Calculated properties

HSE06 on r2SCAN geometries gives an O atom (bonded to 1 Ga and 3 Zn; 2.83 Å from the defect) at interstitial H (charge -1; as H on metal; nearest metals Zn at 1.6 Å, Zn at 1.6 Å, Ga at 3.0 Å, Zn at 3.5 Å and Zn at 3.6 Å) in gallium zinc oxide (amorphous, 1 Ga per 2 Zn) (remark: such values missed their lab check; a learned potential made the glass; usually not the lowest form at this charge; includes a lasting rearrangement of the glass) a quadrupole coupling C_Q of ¹⁷O of 3.09 MHz.

LAK on r2SCAN geometries gives an O atom (bonded to 4 Zn; 2.59 Å from the defect) at an O vacancy holding one H (charge -1; as H on metal; the missing O was bonded to 1 In, 1 Ga and 2 Zn; nearest metals Zn at 1.9 Å, Zn at 2.0 Å, Ga at 2.0 Å, In at 2.2 Å and Zn at 2.8 Å) in a-InGaZnO (In:Ga:Zn = 1:3:6) (remark: such values missed their lab check; a learned potential made the glass; it may ionize in a larger cell; metals trap two of the electrons, and in HSE06 such forms are almost never as stable as charge +1; the sign means little, as η is near 1) a quadrupole coupling C_Q of ¹⁷O of 1.62 MHz.

LAK on r2SCAN geometries gives an O atom (bonded to 4 In at 2.12 to 2.23 Å) in a-InGaZnO (In:Ga:Zn = 10:1:1) (defect-free quenched configuration #5) (remark: such values missed their lab check; a learned potential made the glass; the sign means little, as η is near 1) a quadrupole coupling C_Q of ¹⁷O of 1.75 MHz.

HSE06 on r2SCAN geometries predicts that an O atom (bonded to 4 Zn; 3.07 Å from the defect) at interstitial H (charge -1; as a hydroxyl; nearest metals Zn at 2.4 Å, Zn at 2.4 Å, Zn at 2.4 Å, Zn at 2.6 Å and Zn at 2.7 Å) in indium zinc oxide (amorphous, 1 In per 5 Zn) (remark: such values missed their lab check; a learned potential made the glass; metals trap two of the electrons, and in HSE06 such forms are almost never as stable as charge +1; includes a lasting rearrangement of the glass) has a quadrupole coupling C_Q of ¹⁷O of 1.31 MHz.